According to r2SCAN+D3(BJ), Ga3PAs2 (100) (#119) (t_film = 4.0 Å) has a VBM depth below vacuum of 5.5 eV.

At the r2SCAN level, the (11-20) surface of Cd2PI (P3m1) (4.3 Å film) shows a VBM depth below vacuum of 5.8 eV.

At the BLYP level, ordered Zr0.2Ti0.8N (100) (#12) (t_film = 13.1 Å) shows a workfunction of 3.2 eV.

At the PBEsol level, the (11-20) surface of Mg2PCl (P-6m2) (9.0 Å film) shows a γ_surf of 0.2 J m-2.

According to PBE, Y2GaSc9N12 (#12) has an average bond length from Y to its 6 closest atoms of 2.342 angstrom and an average bond length from Ga to its 6 closest atoms of 2.276 angstrom.

At the SevenNet-l3i5+D3(BJ) (machine-learned potential) level, a sheet of HfSSe (R3m) (3 layers) shows a cleavage energy of 0.4 J m-2.

At the HSE06 level, a 2D slab of InSbSe3 shows an E_vac − E_CBM of 5.0 eV.

According to LDA, a 2D slab of MoReS2Se2 (#8) (1L nanosheet) (remark: doubtful) has a workfunction of 5.0 eV.

According to Stillinger-Weber (force field), ordered HgSe0.75S0.25 (#215) has a mean atomic volume of 27 Å³ per atom.

According to PBEsol, substitutional chlorine on the selenium site in Li4SrSe2Br2 (#123) (1 in every 8 substituted) has a calculated width of the largest electronic gap close to E_F of 2.707 eV and a calculated energy of the lowest unoccupied state relative to the highest occupied state of 0.000 eV.

According to PET-OMAD-S+D3(BJ) (machine-learned potential), a 2D slab of Zn2NCl (#160) (1L nanosheet) has a cleavage energy of 0.5 J m-2.

According to PBE+D3(BJ), a 2D slab of WSSe (#160) (2-layer-thick film) has a reciprocal of the direction-averaged inverse hole effective mass of 0.987 m_e.

According to PBE, InAlO3 (001) (#12) (t_film = 11.7 Å) has an E_vac − E_CBM of 5.4 eV.

At the PBEsol level, Ti2CO (10-10) (#166) (t_film = 5.2 Å) shows a γ_surf of 3.2 J m-2.

At the PBE level, a neutral N vacancy in VMoN2 (P-3m1) (36-atom cell) shows an electronic density of states near the Fermi level (within about 0.4 eV) of 0.485 states/eV per atom.

At the PBEsol level, the (11-20) surface of HfNbCN (P-6m2) (7.4 Å film) shows a γ_surf of 1.8 J m-2.